First-principles data

When InGa4Al2As7 [R3m] is calculated with HSE06 (remark: doubtful: it includes the strain energy of another functional's geometry), the formation enthalpy is -0.49 eV/atom.

When MnAu4Mg3 [I4/mmm] is calculated with PBEsol, the formation enthalpy is -0.44 eV/atom.

We ran HSE06 on RuNi5 [Amm2] (remark: doubtful: it includes the strain energy of another functional's geometry) and found that its formation enthalpy is 0.04 eV/atom.

We ran PBEsol on Sc4InGaC2 [R-3m] and found that its formation enthalpy is -0.59 eV/atom.

We ran r2SCAN on Ir3Ge [Fm-3m] and found that its formation enthalpy is 0.41 eV/atom.

When C4H12P10S8 [P-1] is calculated with rVV10, the formation enthalpy is 0.01 eV/atom.

We ran r2SCAN on Ba2CaNbSe6 [C2/m] and found that its formation enthalpy is -1.60 eV/atom.

We ran LDA on AgAu2InBi2 [P-4m2] (remark: doubtful: it includes the strain energy of another functional's geometry) and found that its formation enthalpy is -0.03 eV/atom.

When HfNbSe2Te2 [Cm] is calculated with rVV10, the formation enthalpy is -0.76 eV/atom.

We ran MACE-MPA-0 (machine-learned potential) on Zr2S2TeSe [Pmc2_1] (remark: doubtful: it includes the strain energy of another functional's geometry) and found that its formation enthalpy is -1.29 eV/atom.

When CaIr2Al7 [I4/mmm] is calculated with optB88-vdW (remark: doubtful: it includes the strain energy of another functional's geometry), the formation enthalpy is -0.61 eV/atom.

We ran r2SCAN on Hf4C2AsS [P-6m2] and found that its formation enthalpy is -1.35 eV/atom.

We ran PBEsol on La3RhCd3Sn2 [P-62m] and found that its formation enthalpy is -0.65 eV/atom.

We ran PBEsol on Zr10NbW [P-1] and found that its formation enthalpy is 0.05 eV/atom.

We ran PBEsol on Sc3O4Br [P4/mmm] and found that its formation enthalpy is -3.18 eV/atom.

When Sr2RhPtSi2 [P-4m2] is calculated with AM05 (remark: doubtful: it includes the strain energy of another functional's geometry), the formation enthalpy is -0.77 eV/atom.

We ran r2SCAN on Cd2Pb3S3Se2 [R-3m] and found that its formation enthalpy is -0.66 eV/atom.

When Tl2CdPbS4 [P4_2/mcm] is calculated with PBEsol, the formation enthalpy is -0.23 eV/atom.

When WNb2S4Se2 [P3m1] is calculated with BEEF-vdW, the formation enthalpy is -0.89 eV/atom.

When CaAgBi [P4/nmm] is calculated with PET-OMat-S (machine-learned potential), the formation enthalpy is -0.53 eV/atom.

When InAlPAs [Pmn2_1] is calculated with SCAN, the formation enthalpy is -0.49 eV/atom.

When Ag5Sn [Amm2] is calculated with PBEsol, the formation enthalpy is 0.00 eV/atom.

We ran r2SCAN on V5CoSi2 [P-4m2] and found that its formation enthalpy is -0.49 eV/atom.

When La2Pt3Hg3 [Amm2] is calculated with r2SCAN, the formation enthalpy is -0.72 eV/atom.